Simulation summary

compound & symmetry & system & theory & remark & result \\
\hline
low-density amorphous InGaZnO₄ (5.53 g/cm³) & - & O atom (bonded to 1 Ga and 3 Zn; 4.00 Å from the defect) at interstitial H (charge +1; as a hydroxyl; nearest metals Zn at 2.4 Å, Zn at 2.4 Å, Zn at 2.4 Å, Ga at 2.4 Å and In at 2.7 Å) & DFT-r2SCAN & not checked against measurements; a learned potential made the glass; without the cell's charged background, about 0.2 eV higher per unit of positive charge; with the core hole its sign may differ & O 1s binding energy shift without final-state effects, relative to the O average in the defect-free film 0.43 eV; initial-state chemical shift of the O 1s XPS binding energy from the same atom's defect-free value 0.07 eV \\
MoO₂F₂ + HCHO → Mo(HCOO)(OH)F₂ (addition, gas phase) & - & - & ωB97X-D3(BJ) & - & ΔS of reaction at 1 bar and 298 K -134.5 J/(mol K); ΔZPE of reaction 9.9 kJ/mol \\
an isolated pair of neutral F and S atoms & - & lowest electronic state found, relative to the separate atoms & scalar-relativistic CCSD(T) & not checked against measurements & interatomic potential at 0.1 Å 10716.2 eV; interatomic potential at 0.125 Å 7525.6 eV; interatomic potential at 0.15 Å 5561.8 eV; interatomic potential at 0.2 Å 3311.4 eV; interatomic potential at 0.25 Å 2092.8 eV; interatomic potential at 0.3 Å 1382.2 eV \\
CF₃(a) → CF₂(a) + F(a) on the Rh(211) facet & - & - & r2SCAN+rVV10//rev-vdW-DF2 & the same calculation in rev-vdW-DF2 missed its lab check; the slab's lower magnetic state isn't used & energy barrier for the surface reaction from the adsorbed initial state 0.25 eV \\
W_ad on free-standing ML 2H-MoSe₂ & - & - & dielectric-dependent range-separated hybrid r2SCAN & the same atoms are lower as another defect; such values missed their lab check & (2+/+) thermodynamic transition level above the valence band edge -0.01 eV; (2+/+) thermodynamic transition level below the conduction band edge 2.44 eV; ε(+2/+1) − E_vac -5.99 eV; (+/0) thermodynamic transition level above the valence band edge 0.88 eV; (+/0) thermodynamic transition level below the conduction band edge 1.56 eV; ε(+1/0) − E_vac -5.11 eV \\
[12̄10] symmetric tilt grain boundary with (101̄6) boundary plane in hcp Re & - & - & DFT-PBEsol & not checked against measurements; may depend on the cell's size & work of separation 5.48 J m-2 \\
CH₂NH* → CH₂* + NH* on Mo(111) & - & - & r2SCAN+rVV10//rev-vdW-DF2 & not checked against measurements & reaction energy at infinite separation of the adsorbed species -0.48 eV \\
amorphous SiO₂ surface with 1.4 free OH/nm² & - & etch step (*O)3SiF + HF(g) + H2O(g) → (*O)2SiF2 + *OH + H2O(g) (HF breaking the Si-O back bond, with H2O as the proton's relay), attack on the 1.66 Å bond of the Si with pre-reaction bonds to F (1.58 Å) and O (1.62, 1.64, 1.66 Å), in a cell of 1.45 nm² & RPBE//r2SCAN+rVV10 & r2SCAN+rVV10 missed its lab check on barriers; one patch of a glass that a learned potential made; one site of one small amorphous model; the surface is metastable, as it has a lower form & transition-state energy minus the sum of the isolated reactant energies 0.40 eV; activation energy of the reverse reaction starting from the adsorbed products 1.76 eV \\
Ru(0001) slab with H adatoms in threefold fcc sites at full monolayer coverage & - & N atom (in C6H16N, which has no bond to the surface; bonded to H and 3 C) of reacted NEt3 (turned into C6H16N (with H from the slab, with no bond to the surface)), coverage = 0.99/nm2 & r2SCAN ΔSCF on r2SCAN+rVV10 geometries & not checked against measurements; other products may be lower; the hole is probably overscreened in this small cell; a charge-transfer final state, so the main line may lie higher & core-level N 1s binding-energy shift (relative to N bonded to 3 C in gaseous NEt3, after adding the adsorbate-free surface's work function) 3.61 eV; final-state (screening) part of the N 1s shift (relative to N bonded to 3 C in gaseous NEt3, after adding the adsorbate-free surface's work function) -1.82 eV \\
diamond cubic Si & Fd-3m & Zn on Si's site, charge -1, spin 1/2, about Cs symmetry, nucleus: Si with 4 Si at 2.36 Å, 5.94 Å from the atom with the most spin, mean of 2 alike & r2SCAN on HSE06 geometries & - & site spin magnetisation (Voronoi-cell integration) 0.030 electrons \\
aqueous equilibrium [B(OH)4]⁻ + C6H6O2 ⇌ [B(C6H4O2)(OH)2]⁻ + 2 H2O & - & ligand, in any protonation state: catecholate & PBE0-D3(BJ)/SMD//B3LYP-D4 with 12 explicit outer waters & not checked against measurements, and ωB97M-V/SMD's mean absolute error on binding constants is 1.8 log units & log10 equilibrium constant (25 °C) 5.9 \\
amorphous indium gallium zinc oxide with an atomic ratio of In:Ga:Zn = 3:1:2 & - & In atom (bonded to 6 O; 3.27 Å from the defect) at interstitial H (charge -1; as H on metal; nearest metals In at 1.7 Å, In at 3.1 Å, In at 3.3 Å, Ga at 3.6 Å and Zn at 3.7 Å) & DFT-r2SCAN & such values missed their lab check, which had only other elements; a learned potential made the glass; usually not the lowest form at this charge & quadrupole coupling constant C_Q of ¹¹⁵In 259 MHz; asymmetry parameter of the nuclear quadrupole interaction 0.79 \\